2H-WSe$_2$ (P63/mmc) with 6.25% of the Se atoms replaced by Te (2.0×10²¹ cm⁻³), bulk layered crystal, periodic array of neutral dopants, at the undoped r2SCAN+rVV10 lattice, no spin-orbit coupling by LAK on r2SCAN+rVV10 geometries (remark: not checked against measurements) -> zone-folding-corrected conduction-band group velocity relative to the undoped band's, at the Fermi level that one electron per dopant would give 1.07, unfolded CB spectral weight at E$_F$ assuming 1 e⁻ per dopant 96 %, contribution of tellurium orbitals to the conduction band at the hypothetical Fermi surface for one electron per dopant 3.5 %, pre-doping CB weight on the replaced atom at E$_F$ for 1 e⁻ per dopant 2.3 %
MgZnO$_2$ (Pmc21) with 6.25% of the O sites occupied by F (2.6×10²¹ cm⁻³), ordered alloy, periodic array of neutral dopants, site beside 2 Mg and 2 Zn, at the undoped r2SCAN lattice, site symmetry m, no spin-orbit coupling by HSE06 on r2SCAN geometries (remark: not checked against measurements; another form is close in energy, and other methods may prefer it) -> doped-to-undoped band velocity ratio at the Fermi surface, corrected for supercell band folding 1.04, Bloch spectral weight of the unfolded band at the Fermi level E$_F$ 95 %, F band character at E$_F$ 2.7 %, projected weight of the undoped band on the atom to be replaced, at the Fermi surface 3.6 %
WS$_2$ (2H polytype, P63/mmc) containing 3.7×10²⁰ Sb atoms per cm³ on 1% of its S lattice sites, bulk layered crystal, periodic array of neutral dopants, at the undoped r2SCAN+rVV10 lattice, no spin-orbit coupling by LAK on r2SCAN+rVV10 geometries (remark: not checked against measurements) -> doped-to-undoped band velocity ratio at the Fermi surface, corrected for supercell band folding 0.93, Bloch spectral weight of the unfolded band at the Fermi level E$_F$ 89 %, Sb band character at E$_F$ 3.6 %, projected weight of the undoped band on the atom to be replaced, at the Fermi surface 0.3 %
hexagonal ZnO (P63mc) with As substituting for 2.78% of the Zn atoms (1.2×10²¹ cm⁻³), periodic array of neutral dopants, at the undoped r2SCAN lattice, site symmetry m, no spin-orbit coupling by HSE06 on r2SCAN geometries (remark: not checked against measurements; another form is close in energy, and other methods may prefer it) -> doped-to-undoped band velocity ratio at the Fermi surface, corrected for supercell band folding 0.94, Bloch spectral weight of the unfolded band at the Fermi level E$_F$ 90 %, As band character at E$_F$ 2.2 %, projected weight of the undoped band on the atom to be replaced, at the Fermi surface 1.3 %
γ-InSe (R3m) with As on 6.25% of the Se sites (1.1×10²¹ cm⁻³), bulk layered crystal, periodic array of neutral dopants, site beside 3 In (in its layer's lower half, along z), at the undoped r2SCAN+rVV10 lattice, site symmetry 3m, no spin-orbit coupling by HSE06 on r2SCAN+rVV10 geometries (remark: not checked against measurements; another form is close in energy, and other methods may prefer it; the mass is rough, as the band is strongly mixed) -> doped-to-undoped band velocity ratio at the Fermi surface, corrected for supercell band folding 0.99
SnO$_2$ (P42/mnm) doped on the O site at an atomic ratio Br/(Br + O) = 1.04% (5.7×10²⁰ cm⁻³), periodic array of neutral dopants, at the undoped r2SCAN lattice, site symmetry mm2, no spin-orbit coupling by TASK on r2SCAN geometries (remark: not checked against measurements; another form is close in energy, and other methods may prefer it) -> doped-to-undoped band velocity ratio at the Fermi surface, corrected for supercell band folding 0.99, Bloch spectral weight of the unfolded band at the Fermi level E$_F$ 96 %, Br band character at E$_F$ 0.8 %, projected weight of the undoped band on the atom to be replaced, at the Fermi surface 0.5 %
InP (space group F-43m) doped with 6.1×10²⁰ cm⁻³ Ca occupying 3.12% of the In sublattice, periodic array of neutral dopants, at the undoped r2SCAN+rVV10 lattice, no spin-orbit coupling by HSE06 on r2SCAN geometries (remark: not checked against measurements) -> doped-to-undoped band velocity ratio at the Fermi surface, corrected for supercell band folding 0.86, Bloch spectral weight of the unfolded band at the Fermi level E$_F$ 90 %, Ca band character at E$_F$ 1.9 %, projected weight of the undoped band on the atom to be replaced, at the Fermi surface 0.8 %